First-principles data

| formula | symmetry | functional | V/N [Å^3/atom] |
|---|---|---|---|
| iron zirconium oxide FeZrO<sub>4</sub> | P2<sub>1</sub>/c, monoclinic | r2SCAN+U | 10.8 |
| CoPd2CuGe2 | C2/m | DFT (r2SCAN) | 13.9 |
| Nb2SeS2 | P-3m1 | r2SCAN+rVV10 | 19.6 |
| barium copper gallium phosphide BaCuGaP<sub>2</sub> | Cmc2<sub>1</sub>, orthorhombic | hybrid DFT (HSE06) | 21.4 |